DFT results

According to r2SCAN+U, SrFe2(P2O7)2 (P-1) (at 600 K) has a phonon frequency at which cumulative κ_lat reaches 50% of the total of 85 cm⁻¹ and a phonon frequency at which cumulative κ_lat reaches 90% of the total of 378 cm⁻¹.

According to HSE06 with spin–orbit coupling, valence-band holes in Bi1 Ca4 N1 Te1 (Cmcm) has a Seebeck coefficient (1e+18 cm⁻³ doping, 300 K) of 320 μV/K, a Seebeck coefficient (1e+19 cm⁻³ doping, 300 K) of 147 μV/K and a Seebeck coefficient (1e+20 cm⁻³ doping, 300 K) of 64 μV/K.

According to DFT-r2SCAN, Ag1 Cu2 F8 Sn1 (C2/m) has a Δa/a (%) per 1% ΔV/V of 0.52, a relative change in lattice constant b (%) for a volume expansion of 1% of 0.26 and a % change in c per 1% change in cell volume of 0.23.

At the DFT-r2SCAN level, B1 Be1 Li1 O3 (P-1) (absolute temperature 600 K) shows a phonon frequency at which cumulative κ_lat reaches 50% of the total of 106 cm⁻¹ and a phonon frequency at which cumulative κ_lat reaches 90% of the total of 337 cm⁻¹.

At the DFT-r2SCAN level, diamond cubic Si (Fd-3m) shows a total infrared absorption intensity of 0.00 km/mol.

At the r2SCAN+U level, FeAl2TeO8 (Cmmm) shows a Te rms displacement from equilibrium along a, ⟨u_a²⟩^(1/2), at 298 K of 0.042 Å, a b-axis RMS displacement of Te at 298 K of 0.048 Å, a 298 K rms displacement ⟨u_c²⟩^(1/2) of tellurium atoms of 0.040 Å, an O rms displacement from equilibrium along a, ⟨u_a²⟩^(1/2), at 298 K of 0.065 Å, a b-axis RMS displacement of O at 298 K of 0.067 Å and a 298 K rms displacement ⟨u_c²⟩^(1/2) of oxygen atoms of 0.056 Å.

According to DFT-r2SCAN, Ba1 O2 Sr1 (R-3m) has an average linear coefficient of thermal expansion (CTE) at 1000 K of 14.8 10⁻⁶/K.

At the DFT-r2SCAN level, Rb2Ti6O13 (C2/m) (at 600 K) shows a lattice thermal conductivity κ_L in the a direction of 1.8 W/mK, a lattice contribution to the b-axis thermal conductivity of 3.3 W/mK and a c-axis phonon thermal conductivity k_ph of 2.4 W/mK.

According to r2SCAN with spin–orbit coupling, conduction electrons in Ge2 S2 Te1 (Cc) has a Seebeck coefficient (1e+18 cm⁻³ doping, 300 K) of -562 μV/K, a Seebeck coefficient (1e+19 cm⁻³ doping, 300 K) of -367 μV/K, a Seebeck coefficient (1e+20 cm⁻³ doping, 300 K) of -196 μV/K and a Seebeck coefficient (1e+21 cm⁻³ doping, 300 K) of -69 μV/K.

According to r2SCAN+U, Ni2TiO4 (Fd-3m) (at 600 K) has a 50% quantile of the κ_L-weighted phonon frequency distribution for a 100 nm grain size of 107 cm⁻¹ and a 90% quantile of the κ_L-weighted phonon frequency distribution for a 100 nm grain size of 245 cm⁻¹.

At the r2SCAN and r2SCAN+rVV10 level, O1 Se1 Sn1 Sr1 (Pnma) shows a frequency of the highest polar LO mode of 597 cm⁻¹.

At the r2SCAN with spin–orbit coupling level, electrons in orthorhombic Sr2Si (Pnma) (remark: The undoped crystal's own electrons and holes change the coefficient by 10 μV/K or more up to 10¹⁹ per cm³ at 900 K, and the second set's often at heavier doping and lower temperature too. Those values hang on the gap, and on giving electrons and holes the same relaxation time. r2SCAN usually makes a gap too narrow. HSE06 gives these bands a gap of 0.83 eV) shows a Seebeck coefficient (1e+18 cm⁻³ doping, 600 K) of -440 μV/K, a Seebeck coefficient (1e+19 cm⁻³ doping, 600 K) of -256 μV/K, a Seebeck coefficient (1e+20 cm⁻³ doping, 600 K) of -108 μV/K and a Seebeck coefficient (1e+21 cm⁻³ doping, 600 K) of -80 μV/K.

At the HSE06 with spin–orbit coupling level, conduction electrons in Ba6 Nb4 O18 Sn1 (R-3m) shows a Seebeck coefficient (1e+18 cm⁻³ doping, 600 K) of -809 μV/K, a Seebeck coefficient (1e+19 cm⁻³ doping, 600 K) of -611 μV/K, a Seebeck coefficient (1e+20 cm⁻³ doping, 600 K) of -413 μV/K and a Seebeck coefficient (1e+21 cm⁻³ doping, 600 K) of -217 μV/K.

At the r2SCAN+rVV10 level, Mg4 S1 Te3 (Pmm2) shows an average phonon frequency of the Mg atoms of 234 cm⁻¹, an average phonon frequency of the Te atoms of 95 cm⁻¹ and an average phonon frequency of the S atoms of 218 cm⁻¹.

According to DFT-r2SCAN, Nb3SiC (Cmcm) has an intraband plasma frequency Ω_p of 3.6 eV, a root-mean-square Fermi velocity of 0.41 ×10⁶ m/s, a Fermi-level density of states g(E_F) summed over spin of 0.44 per eV per atom, an electron-phonon coupling strength of 0.46, a transport electron-phonon coupling constant of 0.50 and a phonon energy at 50% of the integrated transport EPC strength λ_tr of 23 meV.

At the r2SCAN+U and HSE06 level, O6 Ti1 V2 (Cm) shows a high-frequency dielectric constant ε_∞ of 5.50, an ε_ionic of 24.9, an optical refractive index of 2.34, a birefringence Δn of 0.340, an optical reflectivity at photon energies below E_g of 0.162 and an electronic polarizability volume of 14.1 Å³ per formula unit.